Computed values

According to r2SCAN+rVV10, the etch step (*Si)2(*SiF)SiF + H2O(g) + H2O(g) → (*Si)2(*SiF)Si(OH) + HF(g) + H2O(g) (H2O replacing F, with a second H2O as the proton's relay) on F-terminated Si(100)-(2×1) (one F per dimer atom) (1.18 nm² cell) (remark: the saddle covers only part of the step) has a ΔZPE‡ (relative to the adsorbed state) of 0.01 eV and a ZPE correction to E_TS (referenced to the separated reactants) of 0.17 eV.
At the r2SCAN+rVV10 level, the etch step (*O)3Hf(OH) + HF(g) + H2O(g) → (*O)3HfF + H2O(g) + H2O(g) (HF replacing OH, with H2O as the proton's relay; Hf in place of the reacting Si atom) on α-cristobalite SiO2(101) with 4.9 single silanols per nm² (1.63 nm² cell) (remark: the saddle may be that of another motion) shows a zero-point correction to the activation barrier (from an intermediate) of -0.04 eV and a ZPE correction to E_TS (referenced to the separated reactants) of 0.21 eV.
According to r2SCAN+rVV10, the reaction SiH2* → Si* + H2(g) (elimination from an adsorbed fragment; the group's H leaves with one of its own H atoms) bridging the two atoms of one dimer (Ge and Ge) on germanium monolayer on silicon (001)-(2×1), hydrogen-passivated away from the reaction site (2.36 nm² cell) has a ZPVE correction to the activation barrier of -0.08 eV and a ZPE(separated products) − ZPE(initial state) of -0.15 eV.